Simulation summary

tetragonal HfZrTi2Mn2Ru2 [P-4m2] was studied in PBEsol, where its energy of mixing ΔE_mix (reference states: ZrTiMnRu and HfTiMnRu, both in space group F-43m) equals 0.243 meV/atom.